Formula	Case	Theory	Remark	Result
free pair of neutral fluorine and neon atoms	lowest electronic state found, relative to the separate atoms	scalar-relativistic LDA	not checked against measurements	interaction energy (0.7 Å apart) 71.66 eV; interaction energy (0.8 Å apart) 43.15 eV; interaction energy (0.9 Å apart) 28.15 eV; interaction energy (1 Å apart) 19.99 eV; interaction energy (1.1 Å apart) 13.55 eV; interaction energy (1.2 Å apart) 8.250 eV
free pair of neutral hydrogen and tellurium atoms	lowest electronic state found, relative to the separate atoms	scalar-relativistic Hartree-Fock	not checked against measurements	interaction energy (0.05 Å apart) 9690.6 eV; interaction energy (0.07 Å apart) 6048.2 eV; interaction energy (0.1 Å apart) 3510.6 eV; interaction energy (0.125 Å apart) 2428.5 eV; interaction energy (0.15 Å apart) 1773.8 eV; interaction energy (0.2 Å apart) 1060.4 eV
free pair of neutral potassium and tungsten atoms	lowest electronic state found, relative to the separate atoms	scalar-relativistic Hartree-Fock	not checked against measurements; lacks spin-orbit coupling, which matters here	interaction energy (1.6 Å apart) 16.58 eV; interaction energy (1.8 Å apart) 8.775 eV; interaction energy (2 Å apart) 4.993 eV; interaction energy (2.2 Å apart) 2.967 eV; interaction energy (2.4 Å apart) 1.767 eV; interaction energy (2.6 Å apart) 1.015 eV
an isolated pair of neutral He and Sc atoms	lowest electronic state found, relative to the separate atoms	scalar-relativistic PBE0	not checked against measurements	interaction energy (1.2 Å apart) 6.937 eV; interaction energy (1.3 Å apart) 4.585 eV; interaction energy (1.4 Å apart) 3.053 eV; interaction energy (1.5 Å apart) 2.072 eV; interaction energy (1.6 Å apart) 1.451 eV; interaction energy (1.8 Å apart) 0.815 eV
free pair of neutral vanadium and iodine atoms	lowest electronic state found, relative to the separate atoms	scalar-relativistic r2SCAN	not checked against measurements	interaction energy (0.3 Å apart) 7809.5 eV; interaction energy (0.35 Å apart) 5276.9 eV; interaction energy (0.4 Å apart) 3712.9 eV; interaction energy (0.45 Å apart) 2699.1 eV; interaction energy (0.5 Å apart) 1986.1 eV; interaction energy (0.6 Å apart) 1086.5 eV
free pair of neutral sodium and sulfur atoms	lowest electronic state found, relative to the separate atoms	scalar-relativistic ωB97M-V	not checked against measurements	interaction energy (0.9 Å apart) 62.86 eV; interaction energy (1 Å apart) 41.43 eV; interaction energy (1.1 Å apart) 28.23 eV; interaction energy (1.2 Å apart) 19.66 eV; interaction energy (1.3 Å apart) 13.69 eV; interaction energy (1.4 Å apart) 9.245 eV
an isolated pair of neutral Mg atoms	lowest electronic state found, relative to the separate atoms	scalar-relativistic CCSD(T)	not checked against measurements	interaction energy (2.4 Å apart) 1.132 eV; interaction energy (2.6 Å apart) 0.616 eV; interaction energy (2.8 Å apart) 0.316 eV; interaction energy (3 Å apart) 0.148 eV; interaction energy (3.25 Å apart) 0.041 eV
free pair of neutral lithium and sulfur atoms	lowest electronic state found, relative to the separate atoms	scalar-relativistic Hartree-Fock	not checked against measurements	interaction energy (0.6 Å apart) 94.25 eV; interaction energy (0.7 Å apart) 57.87 eV; interaction energy (0.8 Å apart) 38.03 eV; interaction energy (0.9 Å apart) 26.42 eV; interaction energy (1 Å apart) 18.70 eV; interaction energy (1.1 Å apart) 12.96 eV
free pair of neutral tantalum and platinum atoms	lowest electronic state found, relative to the separate atoms	scalar-relativistic r2SCAN	not checked against measurements; lacks spin-orbit coupling, which matters here	interaction energy (1.8 Å apart) -0.538 eV; interaction energy (2 Å apart) -4.340 eV
free pair of neutral tin and barium atoms	lowest electronic state found, relative to the separate atoms	scalar-relativistic Hartree-Fock	not checked against measurements	interaction energy (0.35 Å apart) 9992.1 eV; interaction energy (0.4 Å apart) 7002.4 eV; interaction energy (0.45 Å apart) 5031.4 eV; interaction energy (0.5 Å apart) 3711.8 eV; interaction energy (0.6 Å apart) 2073.0 eV; interaction energy (0.7 Å apart) 1240.2 eV
an isolated pair of neutral Al and Xe atoms	lowest electronic state found, relative to the separate atoms	scalar-relativistic MP2	not checked against measurements	interaction energy (3.25 Å apart) 0.034 eV; interaction energy (3.5 Å apart) -0.020 eV
free pair of neutral sodium and titanium atoms	lowest electronic state found, relative to the separate atoms	scalar-relativistic r2SCAN	not checked against measurements	interaction energy (0.125 Å apart) 11898.8 eV; interaction energy (0.15 Å apart) 8655.1 eV; interaction energy (0.2 Å apart) 4963.2 eV; interaction energy (0.25 Å apart) 3102.5 eV; interaction energy (0.3 Å apart) 2089.5 eV; interaction energy (0.35 Å apart) 1489.4 eV